Simulation summary

formula & system & functional & remark & thermochemical threshold energy at 0 K [eV] \\
\hline
gas-phase dissociative ionization e⁻ + GaMe(Me-amd) → Ga(Me-amd) + CH3⁺ + 2 e⁻ & Me-amd: N,N'-dimethylacetamidinato & PBE0-D3(BJ)//ωB97X-D3(BJ) & not checked against measurements & 11.31 \\